DFT results

Compound, Space group, System, Functional, Remark, Result
(10-11) ordered V2Ga0.5Al0.5N surface, P-6m2, "top layer V, then N", r2SCAN, -, work function 3.6 eV
scandium monosulfide (ScS), P63/mmc, "(10-11) facet, top layer S, then Sc and S and, on the other side, top layer Sc, then S", r2SCAN, -, mean specific surface energy 1.06 J/m^2; half the trace of the mean surface stress tensor (tensile positive) 0.9 N/m
Ti2ZnN, P63/mmc, "(10-10) surface, ending in 2 N over Ti2Zn", r2SCAN, -, work function 4.7 eV
zinc oxysulfate (Zn3O(SO4)2), P21/m, "vacant O site, on the 2e position, fractional coordinates 0.98, 0.25, 0.51", DD-RSH-CAM, further charges may be stable, trap level Et − Ev (0/+2) 3.81 eV; trap depth Ec − Et (0/+2) 4.54 eV